FeCoNi (I4mm), +1% (100) biaxial strain by r2SCAN -> mean density of states in a window of roughly ±0.2 eV centred on EF 0.766 states/eV per atom, Fermi-surface average of vF 3.449 10⁵ m/s, spin polarisation near the Fermi level -66.73 %, highest spin moment of any atom 2.908 μ_B
NaKNbSe2 (P3m1) by PBEsol -> mean density of states in a window of roughly ±0.2 eV centred on EF 0.514 states/eV per atom